According to LAK on r2SCAN geometries, an O atom (bonded to 1 In, 1 Ga and 1 Zn; 2.75 Å from the defect) at an O vacancy holding two H (charge +2; as one H on metal and a hydroxyl; the missing O was bonded to 2 In and 1 Zn; nearest metals In at 2.1 Å, In at 2.1 Å, Zn at 2.6 Å, Zn at 3.6 Å and Zn at 3.6 Å) in InGaZnO4 (amorphous, low density, 5.53 g/cm³) (remark: such values missed their lab check; a learned potential made the glass) has a ¹⁷O quadrupolar coupling constant C_Q of 4.99 MHz.